Computed values

Within DFT (r2SCAN), an O atom (bonded to 1 In and 2 Ga; 3.43 Å from the defect) at an O vacancy holding one H (charge +1; as H on metal; the missing O was bonded to 1 In and 2 Ga; nearest metals Ga at 1.9 Å, Ga at 2.1 Å, In at 2.3 Å, Zn at 2.8 Å and Zn at 3.1 Å) in InGaZnO4 (amorphous) (remark: such values missed their lab check; a learned potential made the glass; includes a lasting rearrangement of the glass) is found to have a ¹⁷O QCC (C_Q) of 5.41 MHz and a ηQ of 0.24.